Calculated properties

| formula | system | method | remark | energy of reaction of ½N2 with the oxygen vacancy of charge 0 to give a filled site of charge -1 (Fermi level at the bottom of the conduction band, negative if energetically favourable) [eV] | energy of reaction of ½N2 with the oxygen vacancy of charge +2 to give a filled site of charge -1 (Fermi level at the bottom of the conduction band, negative if energetically favourable) [eV] |
|---|---|---|---|---|---|
| N on O's site in amorphous Ga-Zn oxide (Ga:Zn = 1:1) | mean over sites | HISS | a learned potential made the glass; not checked against measurements, and a related check on crystals missed | -1.03 | -2.95 |